Computed values

* H at an interstitial site in amorphous In-Ga-Zn oxide (In:Ga:Zn = 2:3:1 at. ratio), structure 1, 174 atoms per cell: DD-PBE0 (remark: a learned potential made the glass; the activation energy is too high, to judge by measurements) minimax barrier for long-range diffusion starting at the lowest-energy site, charge state +1 1.38 eV